Q: What does r2SCAN meta-GGA give for an ordered alloy with Te substituting for 1 of 16 Ru atoms in ruthenium metal (Ru) (space group P63/mmc, hexagonal) (Ru15Te (P-6m2), uncharged cell, stretched in the [0001] direction with all other strains free to relax) (remark: run without spin, though a magnetic state lies lower at the highest stress)?
A: The transverse strain (perpendicular to the load and to [2-1-10], at 11.2% tensile strain) is -2.0 %, the transverse strain (perpendicular to the load and to [2-1-10], at 12.5% tensile strain) is -2.3 % and the transverse strain (perpendicular to the load and to [2-1-10], at 15% tensile strain) is -2.7 %.